Computed values

- bare GaAs(110), F atom (bonded to Mo; one of 6 alike) of intact adsorbed MoF6, coverage 0.74 per nm²: r2SCAN ΔSCF on r2SCAN+rVV10 geometries (remark: not checked against measurements) initial-state part of the F 1s shift (relative to F bonded to Mo in gaseous MoF6) -1.30 eV